Calculated properties

Compound & Symmetry & Theory & Energy of mixing from Sc2Se2Te and Sc2S2Te in the R3m structure [meV/atom] \\
\hline
Sc2SeSTe & Cm & rVV10 & 7.489 \\